rev-vdW-DF2 gives the reaction MoO(NH2)Cl3* → MoOCl3* + NH2* on Mo/N-terminated β-Mo2N(001) a TS Mo···N distance (bond cleavage) of 2.88 Å, a TS imaginary mode frequency with a frozen slab (absolute value) of 173 cm^-1, a transition-state net Bader charge of the adsorbate of -1.49 e and an E_ZPE(TS) − E_ZPE(IS) of -0.05 eV.